Simulation summary

compound	symmetry	case	functional	remark	result
monoclinic ordered GaSe0.25S0.75	Pm, monoclinic	-	HSE06@PBE	-	calculated smallest direct gap 2.820 eV
NbSSe	-	isolated sheet, +2% biaxial strain in its plane	PBE	-	density of states within about 0.2 eV of the Fermi level 1.000 states/eV per atom; energy relative to the unstrained cell 10.76 meV/atom; mean in-plane stress, positive in tension 2.393 N/m
PbSnSTe	C2/m	+1% uniaxial strain along [010], other dimensions held	revTPSS	doubtful: the gap is so narrow that the bands may be crossed or inverted	calculated band gap 0.1 eV
L21 AlRu2Cr	-	-	MACE-MPA-0 (machine-learned potential)	not the ground state	volume 13 Å³/atom
trigonal PtSn2S6	P-3m1, trigonal	-	GW (G0W0@PBE)	-	calculated smallest direct gap 2.159 eV
monoclinic PtHfSe4	C2/m, monoclinic	+2.4% biaxial strain in the (100) plane	PBE+D3(BJ)	-	longest distance from Se to its first shell of neighbours 2.686 Å; strain normal to the (100) plane -2.440 %
hexagonal AuCs3S	P63/mmc, hexagonal	-	r2SCAN	-	hole mass (harmonic mean over directions) 3.561 m_e
In2Ga2P3As	Pm	on the lattice of In2Al2P3As	PBE	-	mean electron mass 0.06 m_e
B2 CoAl	-	-	PBE	without LO-TO splitting	top optical phonon 327 cm-1
orthorhombic ordered Ga1.5Al0.5NAs	Cmm2, orthorhombic	+1% biaxial strain in the (001) plane	MACE-MPA-0 (machine-learned potential)	doubtful: it relaxed to a cell whose proportions differ from the given one's by over 8%	energy relative to the unstrained cell 0.842 meV/atom; mean in-plane stress, positive in tension 0.804 GPa
HfS2	-	isolated sheet	r2SCAN	-	ionization energy 6.7 eV
monoclinic Mo3CrO12	Pm, monoclinic	on the lattice of WMo3O12	PBE	doubtful	calculated smallest direct gap 1.208 eV
trigonal ordered In0.5Sc0.5N	P3m1, trigonal	on the lattice of InAlN2	PBEsol	-	calculated smallest direct gap 1.837 eV
trigonal AlYN2	P3m1, trigonal	-	PBEsol	-	density 4.267 g/cm³; mean distance to the nearest neighbour 1.998 Å; lattice constant a 3.442 Å; lattice constant c 10.91 Å; mean distance from the Y site to its 4 nearest neighbours 2.192 Å
orthorhombic Ni5Pt3CoFe3	Pmmm, orthorhombic	-	revPBE	doubtful: it includes the strain energy of another functional's geometry	energy of formation -0.1 eV/atom
Mg6GaSn	P4/mmm	-	SevenNet-0 (machine-learned potential)	-	lowest optical phonon at the zone centre (negative if imaginary) 57.47 cm⁻¹
Ga3PAs2	I-4m2	-	GW (G0W0@PBE)	-	calculated band gap 1.4 eV
Hf8Al2C3N3	P-3m1	-	PBE	-	energy of formation -1.1 eV/atom
orthorhombic SbTaO4	Cmmm, orthorhombic	-	PBEsol	-	energy of formation -2.1 eV/atom
ZrSnS2Se2	-	sheet, +1% biaxial strain in its plane	PBEsol	-	work function 6.2 eV
cubic TiGeO4	F-43m, cubic	at 6 GPa	MACE-MPA-0+D3(BJ) (machine-learned potential)	-	volume 22 Å³/atom
Ge2Si3	C2/m	-	PBEsol	-	calculated smallest direct gap 0.682 eV
La2Ru6SiGe3	P-6m2	-2.4% biaxial strain in the (0001) plane	PBE	-	density of states within about 0.4 eV of the Fermi level 0.900 states/eV per atom; mean in-plane stress, positive in tension -6.069 GPa
rhombohedral ordered Mg0.5Zn0.5GeO3	R3, rhombohedral	-1% biaxial strain in the (0001) plane	PBEsol	-	lattice constant a 4.920 Å; lattice constant c 13.92 Å; density 5.648 g/cm³; mean distance to the nearest neighbour 1.893 Å; shortest distance from Zn to its first shell of neighbours 1.982 Å; longest distance from Zn to its first shell of neighbours 1.982 Å